Computed values

[hybrid DFT (HSE06)] beta-Ga2O3 (C2/m), Mg on Ga's site next to interstitial H, in its lowest form at each charge (remark: not checked against measurements): hydrostatic strain-induced shift in formation energy for charge state q = 0 at ΔV/V = -1.5% = 73 meV, hydrostatic strain-induced shift in formation energy for charge state q = 0 at ΔV/V = +1.5% = -75 meV, formation enthalpy change of the defect in charge state 0 with -2% equibiaxial strain in the (001) plane = 187 meV, formation enthalpy change of the defect in charge state 0 with +2% equibiaxial strain in the (001) plane = -181 meV, ΔE^f (q = 0, σ ∥ [100], ε = -1%) = 44 meV, ΔE^f (q = 0, σ ∥ [100], ε = +1%) = -42 meV
[ωB97M-V/SMD//B3LYP-D4 with no outer waters] the aqueous conversion of [Fe(C3H7NO2)(OH)(H2O)4]²⁺ (octahedral, sextet, ligand bound by 1 carboxyl O, protonated at amine N) to [Fe(C3H7NO2)(OH)(H2O)3]²⁺ (octahedral, sextet, ligand bound by 2 carboxyl O, protonated at amine N), balanced by liquid water; ligand, in any protonation state: β-alaninate (remark: not checked against measurements): ΔG°(25 °C) = -1.9 kJ mol⁻¹
[a collision-limit estimate on CCSD(T)//PBE0-D3(BJ)] gas-phase reaction YF2 → YF + F (remark: not checked against measurements): upper bound on log10(k∞/s⁻¹) at 200 °C = -50.2, upper bound on log10(k∞/s⁻¹) at 300 °C = -38.8, upper bound on log10(k∞/s⁻¹) at 400 °C = -30.7
[r²SCAN on r²SCAN+rVV10 geometries] dehydrated amorphous SiO2 with strained, exposed Si sites and 1.4 free OH/nm², surface O atom (bonded to 2 Si, and to Al of the adsorbate; 0.4 Å below the adsorbate-free surface's top heavy atom) beside intact adsorbed AlMe3, coverage 0.69 per nm² (remark: one small patch, and a learned potential made the glass; the surface is metastable, as it has a lower form; partly dissociated, with a bond stretched by over 18%; at best metastable, as a reacted form is lower): atoms-in-molecules (AIM) charge on O in the ground state = -1.66 e, Bader charge of O with the core hole (hole charge included) = -0.97 e
[ωB97M-V/SMD//B3LYP-D4] aqueous oxidation of the Si-Si bond of Si(GeH3)(SiH3)(OH)-SiH3 (a cluster model of SiGe) by HO2⁻, 3 further explicit waters, etchant at 1 mol/L, multistep oxidation (remark: this method missed its lab check): gas-phase ΔE_el part of the activation Gibbs energy at 25 °C = 5.2 kJ mol⁻¹, continuum solvation contribution to ΔG‡ at 25 °C = 22.0 kJ mol⁻¹, ZPE contribution to ΔG‡ at 25 °C = 0.8 kJ mol⁻¹, thermal enthalpy component of the free energy barrier at 25 °C = -3.3 kJ mol⁻¹, −TΔ‡S (25 °C) = 8.2 kJ mol⁻¹
[ωB97X-D3(BJ)] transition state for gas-phase ligand exchange between IrH(CO)4 and SiH2Cl2 to give IrCl(CO)4 and SiH3Cl, singlet path: magnitude of the imaginary vibrational frequency = 144 cm⁻¹, q_Hirshfeld (first reactant fragment) = 0.55 e
[DFT (r2SCAN)] In-Zn-O in the amorphous phase (In:Zn at. ratio 5:1), Zn atom (neighbours O at 1.87, 1.93, 1.99 and 2.00 Å; nearest metal Zn at 2.92 Å; 2.75 Å from the defect) at interstitial H (charge +1; as a hydroxyl; nearest metals Zn at 2.2 Å, In at 2.5 Å, In at 2.5 Å, Zn at 2.7 Å and In at 2.8 Å) (remark: such values missed their lab check; a learned potential made the glass): C_Q(⁶⁷Zn) = -20.7 MHz, EFG asymmetry parameter η = 0.72
[ωB97X-D3(BJ)] association complex formed by AlCl3 and Zn(C2H5)2 in the gas phase before they exchange ligands to yield Al(C2H5)Cl2 and Zn(C2H5)Cl, singlet: Al-Cl bond length (bond that breaks during the reaction) = 2.11 Å, Mayer bond order (MBO) of the Al–Cl bond cleaved during the reaction = 1.12, Zn-C bond length (bond that breaks during the reaction) = 1.99 Å, Mayer bond order (MBO) of the Zn–C bond cleaved during the reaction = 0.89, Al–C distance (bond formed in the reaction) = 3.04 Å, Al-C MBO (bond formed on reaction) = 0.04
[r²SCAN+rVV10] Mg-doped antipolar orthorhombic Pbca HfO2 with 3.12% Mg on the cation sites and 1.56% charge-compensating O vacancies on the O sites, clamped to the polar phase's (001) plane at +1% biaxial strain, in its own lowest orientation, one quasi-random Hf31MgO63 cell (remark: not checked against measurements): energy difference from the polar Pca2_1 film, E − E_film(Pca2_1) = -20.5 meV per formula unit
[hybrid DFT (HSE06)] ferroelectric orthorhombic zirconia, Al interstitial (remark: a lower state may be missing; this method missed its lab check): most positive stable charge = 3 e, lowest thermodynamically stable charge state = -1 e
[rev-vdW-DF2] Si(100)-(2×1), with one H on each dimer atom, band of the antisymmetric Mo-Cl stretch of Cl bonded to Mo (the higher in wavenumber of 2 such; one mode per cell) at the reacting site after the step Si-H* + MoCl5 → Si-MoCl4* + HCl, 1.2 nm² cell (remark: not checked against measurements; the product may have lower forms): IR intensity per cell with the field normal to the surface = 7.3 km/mol
[transition-state theory on PBE0-D3(BJ)] gas-phase reaction SiH3(NSi2H6) → SiH(NSi2H6) + H2, NSi2H6: disilylamido (remark: not checked against measurements): log10(k∞/s⁻¹) at 200 °C = -13.3, log10(k∞/s⁻¹) at 300 °C = -8.5, log10(k∞/s⁻¹) at 400 °C = -5.1
[ωB97M-V//ωB97X-D3(BJ)] the gas-phase dissociation c-C4H3F5 → C4H3F4 (SMILES F[C]1CC(F)C1(F)F) + F, parent molecule: 1,1,2,2,3-pentafluorocyclobutane (remark: not checked against measurements): bond cleavage energy at 0 K = 5.10 eV
[LAK on r²SCAN geometries] non-crystalline In–Ga–Zn oxide with [In]:[Ga]:[Zn] = 3:1:1, O atom (bonded to 4 In; 3.75 Å from the defect) at interstitial H (charge +1; as a hydroxyl; nearest metals In at 2.5 Å, Ga at 2.6 Å, In at 2.7 Å, In at 2.7 Å and In at 2.8 Å) (remark: such values missed their lab check; a learned potential made the glass): C_Q(¹⁷O) = -1.99 MHz
[DFT (r2SCAN)] an extra Cs atom in fluorosilicate glass (SiOF) with 7% F, charge +1, mean over cells (remark: the glass is a bond-switching model): Bader charge of Cs at the transition state of migration = 0.92 e, total spin moment at the transition state (TS) of the hop = 0 μ_B, d_NN(Cs) at the migration transition state = 2.74 Å, distortion energy of the amorphous matrix at the saddle point for migration = 1.13 eV
[r²SCAN+rVV10] Cr-doped antipolar orthorhombic Pbca ZrO2 with 12.5% Cr on the cation sites and 3.12% charge-compensating O vacancies on the O sites, stress-free, one quasi-random Zr28Cr4O62 cell (remark: not checked against measurements): ΔE relative to the polar Pca2_1 phase = -5.3 meV per formula unit
[r²SCAN+rVV10] AlN(0001) slab in which three of every four top aluminum atoms carry NH2 and the fourth carries NH3, (cyclopentadienyl)tris(dimethylamido)hafnium adsorbed, 1.00 nm² cell (remark: not checked against measurements; the polar slab has an unscreened field): adsorption energy for molecular (undissociated) adsorption, negative if favorable = -0.79 eV
[rev-vdW-DF2//r²SCAN+rVV10] bare rutile GeO2(110), etch step *Ge + *OH + HF(g) → *Ge-F + H2O(g) (HF turning OH into H2O; once the site has reacted with 1 HF), 1.07 nm² cell (remark: not checked against measurements; sensitive to the slab's thickness): E_ads of the reactant prior to reaction (more negative = stronger binding) = -0.50 eV, ΔE_rxn (separated reactants → separated products) = 1.44 eV, minimum ΔE_rxn over the sites sampled (separated reactants → separated products) = 0.26 eV, energy change from the separated reactants to the products as adsorbed, desorption not included = -0.45 eV
[HSE06 on r²SCAN geometries] non-crystalline In–Ga–Zn oxide with [In]:[Ga]:[Zn] = 10:1:1, O atom (bonded to 4 In; 3.84 Å from the defect) at interstitial H (charge +1; as a hydroxyl; nearest metals In at 2.6 Å, In at 2.7 Å, In at 2.7 Å, Ga at 2.9 Å and In at 3.0 Å) (remark: such values missed their lab check; a learned potential made the glass): C_Q(¹⁷O) = 2.17 MHz
[RPBE] nickel monosilicide (Pmmn), with the a axis shorter than b (remark: not checked against measurements): electron-phonon coupling constant λ = 0.218, electron–phonon transport coupling parameter λ_tr for current along a = 0.334, transport electron-phonon coupling constant λ_tr along b = 0.276, c-axis transport electron–phonon coupling constant = 0.214, logarithmically averaged phonon energy ħω_log = 19.6 meV
[ωB97X-D3(BJ)] gaseous CrO2Br, name: bromodioxochromium: harmonic frequency ω_1 (of 6 modes, lowest first) = 48 cm⁻¹, harmonic frequency ω_2 (of 6 modes, lowest first) = 168 cm⁻¹, harmonic frequency ω_3 (of 6 modes, lowest first) = 278 cm⁻¹, harmonic frequency ω_4 (of 6 modes, lowest first) = 452 cm⁻¹, harmonic frequency ω_5 (of 6 modes, lowest first) = 1092 cm⁻¹, harmonic frequency ω_6 (of 6 modes, lowest first) = 1104 cm⁻¹
[DFT (PBEsol)] Sb_3 cluster on the clean m-HfO2(-111) surface, lowest form found, unreacted with the surface (remark: the same calculation in r2SCAN+rVV10 missed its lab check): cluster binding energy per atom vs. separated adatoms on the surface (positive = bound) = 1.33 eV, dissociation energy for loss of one atom as an isolated adatom = 1.90 eV, energy released per atom on forming the adsorbed cluster from free gas-phase atoms (positive if exothermic) = 2.60 eV
[ωB97M-V//ωB97X-D3(BJ)] gas-phase dissociation Ir(hfac)(C2H4) → Ir(C2H4) + hfac, hfac: hexafluoroacetylacetonato (remark: not checked against measurements): bond cleavage energy at 0 K = 3.91 eV
[r²SCAN-D4/SMD//B3LYP-D4 with no outer waters and a literature proton hydration energy] the aqueous equilibrium [Ti(OH)3(H2O)3]⁺ ⇌ [Ti(OH)4(H2O)2] + H⁺ (remark: the same calculation in ωB97M-V/SMD missed its lab check; the method's mean absolute error on like measurements is 4.0 log units): pK_a at 25 °C = 3.6